| Crystal | Space group | System | Functional | Result | experiment |
|---|---|---|---|---|---|
| Cu<sub>2</sub>SrBaSi<sub>4</sub> | C2/m | SL with (m, n) = (2, 2) | HSE06 | average DOS within approximately ±0.4 eV of the Fermi level 0.300 states/eV per atom | - |
| A15 AlMo<sub>3</sub> | Pm-3n | - | HSE06 | average DOS within approximately ±0.4 eV of the Fermi level 0.367 states/eV per atom | - |
| Hf3Zr3PtPd | R3 | 1 + 1 superlattice | LDA | average DOS within approximately ±0.4 eV of the Fermi level 1.113 states/eV per atom | - |
| Zr<sub>4</sub>C<sub>3</sub>S | Cmmm | - | PBEsol | average DOS within approximately ±0.4 eV of the Fermi level 0.289 states/eV per atom | - |
| TiTaRe4 | F-43m | - | r²SCAN | average DOS within approximately ±0.4 eV of the Fermi level 1.061 states/eV per atom | - |
| Cu<sub>2</sub>MoTaTi<sub>2</sub> | P4mm | SL with (m, n) = (1, 1) | HSE06 | average DOS within approximately ±0.4 eV of the Fermi level 0.582 states/eV per atom | - |
| GaAlPt<sub>2</sub>Co<sub>2</sub>Mn<sub>2</sub> | P-4m2 | SL with (m, n) = (1, 1) | mBEEF | average DOS within approximately ±0.4 eV of the Fermi level 0.278 states/eV per atom; spin polarization near E<sub>F</sub> 42.18 %; maximum spin magnetic moment on a single atom 3.660 μB | - |
| MnCoSi | Pnma | - | optPBE-vdW | average DOS within approximately ±0.4 eV of the Fermi level 0.753 states/eV per atom; spin polarization near E<sub>F</sub> -16.60 %; maximum spin magnetic moment on a single atom 2.691 μB | ordered moment 2.6 μB (TiNiSi type, for Mn) |
| TiCr<sub>2</sub>Se<sub>4</sub> | C2/m | - | vdW-DF2 | average DOS within approximately ±0.4 eV of the Fermi level 0.540 states/eV per atom; spin polarization near E<sub>F</sub> 32.88 %; maximum spin magnetic moment on a single atom 3.089 μB | - |
| Fe<sub>3</sub>Mn | P4/mmm | - | r²SCAN | average DOS within approximately ±0.4 eV of the Fermi level 0.630 states/eV per atom; spin polarization near E<sub>F</sub> 21.76 %; maximum spin magnetic moment on a single atom 2.571 μB | - |
| Co3Ni | P4/mmm | - | HSE12 | average DOS within approximately ±0.4 eV of the Fermi level 0.338 states/eV per atom; spin polarization near E<sub>F</sub> -46.51 %; maximum spin magnetic moment on a single atom 2.001 μB | - |
| Y2Co3Ru3Ni4 | P6/mmm | 1 + 1 superlattice | MS-B86bl | average DOS within approximately ±0.4 eV of the Fermi level 0.966 states/eV per atom; spin polarization near E<sub>F</sub> -39.60 %; maximum spin magnetic moment on a single atom 1.737 μB | - |